Computed values

SrCaMgSbAs in Cmc21 / r2SCAN+rVV10 / m_e*[100]: 0.16 mₑ / electron effective mass m_e* along the c direction: 1.0 mₑ / conduction-band effective mass along b: 1.2 mₑ